compound & system & functional & remark & result \\
\hline
clean Ru(0001) surface & I atom (bonded to C, and to 3 Ru of the surface) of intact adsorbed EtI, coverage 0.99 × 10¹⁴ cm⁻² & PBEsol ΔSCF on r²SCAN+rVV10 geometries & not checked against measurements; at best metastable, as a reacted form is lower & core-level I 3d5/2 binding-energy shift (relative to I bonded to C in gaseous EtI, after adding the adsorbate-free surface's work function) -0.60 eV \\
clean Si(100)-p(2×2) with buckled dimers & I atom (bonded to Hf, and to Si of the surface; one of 2 alike) of intact adsorbed HfI4, coverage 0.85 × 10¹⁴ cm⁻² & HSE06 ΔSCF on r²SCAN+rVV10 geometries & not checked against measurements & I 3d5/2 binding energy minus that of I bonded to Hf in gaseous HfI4 -1.03 eV \\
bare (110) face of RuAl & I atom (bonded to Si, and to Ru of the surface; one of 2 alike) of intact adsorbed SiH2I2, coverage 1.00 × 10¹⁴ cm⁻² & r²SCAN ΔSCF on r²SCAN+rVV10 geometries & not checked against measurements; at best metastable, as a reacted form is lower & I 3d5/2 core-electron binding energy shift (ΔCEBE) relative to I bound to Si in an isolated SiH2I2 molecule once the adsorbate-free substrate's work function is added -1.17 eV; I 3d5/2 BE shift, initial-state part (adsorbate-free surface WF added, reference: I bonded to Si in gas-phase SiH2I2) 1.48 eV; electronic relaxation part of the work-function-corrected iodine 3d5/2 XPS shift vs. I attached to Si in SiH2I2 vapour (Φ of the adsorbate-free surface added) -2.65 eV \\
clean Cu(111) surface & I atom (bonded to 3 Cu of the surface; one of 4 alike) of reacted SnI4 (split into I2Sn (on Cu) and 2 × I (on Cu)), coverage 1.14 × 10¹⁴ cm⁻² & r²SCAN ΔSCF on r²SCAN+rVV10 geometries & not checked against measurements; other products may be lower & I 3d5/2 core-electron binding energy shift (ΔCEBE) relative to I bound to Sn in an isolated SnI4 molecule once the adsorbate-free substrate's work function is added -2.09 eV; I 3d5/2 BE shift, initial-state part (adsorbate-free surface WF added, reference: I bonded to Sn in gas-phase SnI4) 0.32 eV; electronic relaxation part of the work-function-corrected iodine 3d5/2 XPS shift vs. I attached to Sn in SnI4 vapour (Φ of the adsorbate-free surface added) -2.41 eV \\
bare (100) face of TiN & I atom (bonded to Ti of the surface; one of 2 alike) of intact adsorbed SiH2I2, coverage 0.86 × 10¹⁴ cm⁻² & r²SCAN ΔSCF on r²SCAN+rVV10 geometries & not checked against measurements; partly dissociated, with a bond stretched by over 18% & I 3d5/2 core-electron binding energy shift (ΔCEBE) relative to I bound to Si in an isolated SiH2I2 molecule once the adsorbate-free substrate's work function is added -4.52 eV; I 3d5/2 BE shift, initial-state part (adsorbate-free surface WF added, reference: I bonded to Si in gas-phase SiH2I2) -2.28 eV; electronic relaxation part of the work-function-corrected iodine 3d5/2 XPS shift vs. I attached to Si in SiH2I2 vapour (Φ of the adsorbate-free surface added) -2.24 eV \\
amorphous SiO2 surface with OH at an areal density of 4.1 nm⁻² & I atom (in a molecule with no bond to the surface; bonded to C; accepting 2 H bonds from O) of intact adsorbed EtI, coverage 0.69 × 10¹⁴ cm⁻² & r²SCAN ΔSCF on r²SCAN+rVV10 geometries & not checked against measurements; one small patch, and a learned potential made the glass; the surface is metastable, as it has a lower form & core-level I 3d5/2 binding-energy shift (relative to I bonded to C in gaseous EtI) -0.20 eV; initial-state part of the I 3d5/2 shift (relative to I bonded to C in gaseous EtI) 0.70 eV; final-state (screening) part of the I 3d5/2 shift (relative to I bonded to C in gaseous EtI) -0.90 eV \\
clean Mo(110) surface & I atom (bonded to Hf, and to 3 Mo of the surface; one of 3 alike) of intact adsorbed HfI4, coverage 0.89 × 10¹⁴ cm⁻² & PBEsol ΔSCF on r²SCAN+rVV10 geometries & not checked against measurements; partly dissociated, with a bond stretched by over 18% & I 3d5/2 core-electron binding energy shift (ΔCEBE) relative to I bound to Hf in an isolated HfI4 molecule once the adsorbate-free substrate's work function is added -1.04 eV \\
clean (0001)-oriented α-Al2O3 surface & I atom (bonded to Hf) of intact adsorbed HfI4, coverage 0.73 × 10¹⁴ cm⁻² & HSE06 ΔSCF on r²SCAN+rVV10 geometries & not checked against measurements; at best metastable, as a reacted form is lower & I 3d5/2 binding energy minus that of I bonded to Hf in gaseous HfI4 -2.47 eV \\
a-Si3N4 with 4.3 NH2 sites and 4.3 NH sites per nm² of surface & I atom (bonded to Si of the surface; accepting an H bond from N) of reacted HfI4 (split into HfI3 (on N) and I (on Si)), coverage 0.86 × 10¹⁴ cm⁻² & HSE06 ΔSCF on r²SCAN+rVV10 geometries & not checked against measurements; one small patch, and a learned potential made the glass; the surface is metastable, as it has a lower form; other products may be lower & I 3d5/2 binding energy minus that of I bonded to Hf in gaseous HfI4 -2.72 eV \\
clean Ir(111) surface & I atom (bonded to 3 Ir of the surface; one of 2 alike) of reacted TiI4 (split into I2Ti (on Ir) and 2 × I (on Ir)), coverage 0.98 × 10¹⁴ cm⁻² & r²SCAN ΔSCF on r²SCAN+rVV10 geometries & not checked against measurements; other products may be lower & core-level I 3d5/2 binding-energy shift (relative to I bonded to Ti in gaseous titanium tetraiodide, after adding the adsorbate-free surface's work function) -0.83 eV; initial-state part of the I 3d5/2 shift (relative to I bonded to Ti in gaseous titanium tetraiodide, after adding the adsorbate-free surface's work function) 1.87 eV; final-state (screening) part of the I 3d5/2 shift (relative to I bonded to Ti in gaseous titanium tetraiodide, after adding the adsorbate-free surface's work function) -2.70 eV \\
clean W(110) surface & I atom (bonded to Hf, and to 3 W of the surface; one of 2 alike) of intact adsorbed HfI4, coverage 0.88 × 10¹⁴ cm⁻² & PBEsol ΔSCF on r²SCAN+rVV10 geometries & not checked against measurements; partly dissociated, with a bond stretched by over 18% & I 3d5/2 core-electron binding energy shift (ΔCEBE) relative to I bound to Hf in an isolated HfI4 molecule once the adsorbate-free substrate's work function is added -0.91 eV \\
bare, unpassivated NiSi(010) (space group No. 62, Pnma setting, b shortest) & I atom (bonded to Si, and to Si of the surface) of intact adsorbed SiH2I2, coverage 0.89 × 10¹⁴ cm⁻² & RPBE ΔSCF on r²SCAN+rVV10 geometries & not checked against measurements; the thin slab distorts; the surface is metastable, as it has a lower form; partly dissociated, with a bond stretched by over 18%; at best metastable, as a reacted form is lower & I 3d5/2 core-electron binding energy shift (ΔCEBE) relative to I bound to Si in an isolated SiH2I2 molecule once the adsorbate-free substrate's work function is added -2.15 eV \\